Calculated properties

We ran r2SCAN+U on KCrF<sub>6</sub> in R-3 and found that its energy above the convex hull is 0.0 meV per atom and its ρ is 3.10 g/cm3.
When pentlandite-type Co<sub>8</sub>PdS<sub>8</sub> is calculated with DFT (r2SCAN), the maximum sphere-projected spin moment is 0.54 μB.
We ran DFT (r2SCAN) on ordered Mg<sub>0.75</sub>Cd<sub>0.25</sub>O in Cmmm and found that its shear elastic modulus is 98.2 GPa, its elastic modulus is 244 GPa, its Poisson's ratio σ is 0.24, its ρ is 5.00 g/cm3, its modulus of hydrostatic compression is 159 GPa and its universal anisotropy index A^U is 0.11.
We ran DFT (r2SCAN) on La<sub>2</sub>MnSi<sub>2</sub> in C2/m and found that its 3p orbital population per Si atom (occupied states) is 3.1 and its barycentre of the filled part of the Si 3p band referenced to the Fermi energy is -2.22 eV.